Computed values

- BaAgPdF6 (space group P1): r2SCAN electron density-of-states effective mass 6.3 m_e, effective density of states at the conduction band edge at 300 K 4e+20 per cm³, energy of the next same-spin conduction band above the lowest conduction band 0.38 eV, effective mass of holes 35 m_e, valence band DOS mass 20 m_e, hole effective density of states (Nv) at 300 K 2.2e+21 per cm³
- Rb2SrV4O12 (space group P4/nbm): r2SCAN Pugh ratio (K/G) 1.92, v_l 4.83 km s⁻¹, transverse wave speed c_T 2.68 km s⁻¹, Debye-averaged speed of sound 2.98 km s⁻¹, Debye temperature 341 K, minimum lattice thermal conductivity κ_min 0.83 W m⁻¹ K⁻¹
- Ni₃FeMo₂ (space group P6₃/mmc): r2SCAN ρλ along the worst axis 22.3 ×10⁻¹⁶ Ω m², spin polarization P of the electric current 55 %
- Ba6Pt2PI3 (space group C2/m): r2SCAN+rVV10 mean Bader basin volume V_Bader of Ba 29.7 Å3, mean Bader basin volume V_Bader of Pt 42.8 Å3, mean Bader basin volume V_Bader of P 42.1 Å3, mean Bader basin volume V_Bader of I 52.7 Å3
- K3Ce2AcSe6 (space group C2/m): r2SCAN+rVV10 CBM effective mass 25.00 m_e
- Rh₂Ta (space group I4₁/amd): r2SCAN ρλ along the worst axis 30.2 ×10⁻¹⁶ Ω m²
- WCuSr₂O₆ (space group I4/mmm): r2SCAN+U absolute value of eQV_zz/h at the copper nucleus 116 MHz, Cu NQR frequency ν_NQR (highest line) 58.1 MHz, V_zz at the W nucleus -8.49 ×10²¹ V/m², asymmetry parameter of the electric field gradient at W 0.04
- W₂TaSe₂S₄ (space group P3m1): r2SCAN+rVV10 average volume per atom 20 A^3/atom
- Ru₂SrP₂ (space group I4/mmm): r2SCAN stiffness coefficient c11 238 GPa, stiffness coefficient c12 100 GPa, stiffness coefficient c13 55.5 GPa, stiffness coefficient c33 92.0 GPa, stiffness coefficient c44 32.0 GPa, stiffness coefficient c66 128 GPa
- InAgIrLa₂ (space group P2₁/m): r2SCAN La-5d N(E_F) per eV per La atom 0.81, La-4f N(E_F) per eV per La atom 0.088, Ir-5d N(E_F) per eV per Ir atom 0.27, Ag-4d N(E_F) per eV per Ag atom 0.044, In-5s N(E_F) per eV per In atom 0.053, In-5p N(E_F) per eV per In atom 0.62
- Sr3Cu2O4Cl2 (space group I4/mmm): r2SCAN+U average volume per atom 16 A^3/atom
- NiSbF (space group Pmmn): r2SCAN Ni-3d N(E_F) per eV per Ni atom 0.67, Sb-5s N(E_F) per eV per Sb atom 0.062, Sb-5p N(E_F) per eV per Sb atom 0.29, F-2p N(E_F) per eV per F atom 0.060